DFT results

Formula, Space group, Case, Method, Remark, Result, expt.
triclinic La4Pd3Rh intermetallic, "P-1, triclinic", (001) in-plane biaxial strain of -2%, MACE-MPA-0 (machine-learned potential), -, strain energy 4.406 meV per atom; average of the two in-plane principal stresses (tension taken as positive) -1.356 GPa, -
tetragonal RuNi4Al5 intermetallic, "P4/mmm, tetragonal", +1.5% axial strain in the [001] direction, OFR2, -, DOS within ~0.2 eV of E_F 0.439 states/eV per atom, -
cubic potassium tantalum bromide (K2TaBr6), "Fm-3m, cubic", -, PBEsol, -, compression modulus 15 GPa, -
orthorhombic Ir3Rh3Pt2Al8 intermetallic, "Fmm2, orthorhombic", Fmm2 atomic arrangement with 71% mixed pairs, r2SCAN, -, volumetric mass density 11.37 g/cc; mean nearest-neighbour distance 2.589 Å; a-axis length 6.464 Å; b lattice parameter 16.41 Å; cell length c 8.209 Å, -
U2N2Te, I4/mmm, +3.6% shear strain between [100] and [001], BEEF-vdW, -, magnetic moment 0.80 Bohr magnetons per atom, -
orthorhombic lanthanum nickel copper germanide (La2NiCuGe4), "Amm2, orthorhombic", -, PBEsol, -, atomic volume 19.1 Å^3/atom, -
cubic magnesium titanium oxide (MgTi2O4), "Fd-3m, cubic", -1.2% axial strain in the [111] direction, PBEsol, -, DOS within ~0.4 eV of E_F 0.573 states/eV per atom; strain energy 0.935 meV per atom; stress along the uniaxial loading direction (positive for tension) -2.188 GPa, -
hexagonal zirconium rhenium aluminum silicide (Zr3ReAl3Si2), "P-62m, hexagonal", +2% axial strain in the [0001] direction, PET-OMAD-S (machine-learned potential), -, atomic volume 17.1 Å^3/atom, -
FeCoPt, P63/mmc, at 1.5 GPa, MACE-MPA-0 (machine-learned potential), -, atomic volume 13.0 Å^3/atom, -
rhombohedral GeO8Rb2Se2, "R-3m, rhombohedral", -, r2SCAN, -, electron band mass 0.55 m_e, -
cubic CrIr3 intermetallic, "Pm-3m, cubic", +2.25% [110]/[001] shear strain, HSE06, -, theoretical bandgap energy 0.00 eV, -
cubic magnesium beryllium selenide (MgBe3Se4), "P-43m, cubic", -, r2SCAN, -, electron band mass 0.40 m_e, -
monoclinic Cs2S3Si, "C2/m, monoclinic", +1% axial strain in the [100] direction, r2SCAN, doubtful, harmonic average of the effective mass of holes over crystal directions 2.210 m_e, -
monoclinic C2N2O6Se2, "C2/c, monoclinic", -, HSE06+D3, -, volumetric mass density 2.911 g/cc; mean nearest-neighbour distance 1.436 Å; a-axis length 7.091 Å; b lattice parameter 8.164 Å; cell length c 12.15 Å; lattice angle β of the conventional cell 97.00 deg, -
Ni6IrCo, P4/mmm, -, OFR2, -, DOS within ~0.2 eV of E_F 1.467 states/eV per atom; degree of spin polarisation around E_F -57.86 %; maximum site-projected spin moment 1.888 μB, -
tetragonal Cu5Zn4Al intermetallic, "P4/mmm, tetragonal", -, PET-OMAD-S (machine-learned potential), -, atomic volume 12.4 Å^3/atom, -
monoclinic ordered SnS1.5Se0.5, "C2/m, monoclinic", "(001) plane strained biaxially by +2%, remaining dimensions unchanged", rev-vdW-DF2, doubtful, harmonic average of the effective mass of holes over crystal directions 0.921 m_e, -
trigonal zinc nitride (Zn6N), "P-31m, trigonal", in the Cr6N lattice, HSE06, -, DOS within ~0.2 eV of E_F 0.305 states/eV per atom, -
trigonal AgB2Cl8Ni, "P-3m1, trigonal", -, PBEsol+SOC, "doubtful: the average over energy may be far from the value at the Fermi level itself, and can even change the other way", DOS within ~0.4 eV of E_F 0.257 states/eV per atom, -
monoclinic barium silver hafnium sulfide (Ba2Ag2HfS5), "C2/m, monoclinic", -, DD-RSH-CAM+SOC, -, theoretical bandgap energy 1.59 eV, -
tetragonal As2BSc4, "I4/mmm, tetragonal", -, PET-OMAD-S (machine-learned potential), -, Hill shear modulus 51.11 GPa; E_Hill 127.3 GPa; second-order elastic constant C11 185.6 GPa; second-order elastic constant C12 13.06 GPa; second-order elastic constant C13 36.17 GPa; second-order elastic constant C33 213.8 GPa, -
keatite (O2Si), "P43212, tetragonal", +3.6% [001]/[110] shear strain, r2SCAN, -, electron band mass 0.53 m_e, "O2Si (amorphous): electron mass 0.5 m_e (film, tunnelling effective mass, thermally grown thin oxide, Fowler-Nordheim tunnelling)"
orthorhombic As3GaIn4Sb2, "Imm2, orthorhombic", (010) in-plane biaxial strain of +1.5%, PET-OMat-S (machine-learned potential), -, strain energy 3.201 meV per atom; average of the two in-plane principal stresses (tension taken as positive) 1.338 GPa, -
tetragonal indium bismuth tantalum oxide (InBiTa2O8), "I-4, tetragonal", -, CHGNet 0.3.0+D3(BJ) (machine-learned potential), -, atomic volume 12.5 Å^3/atom, -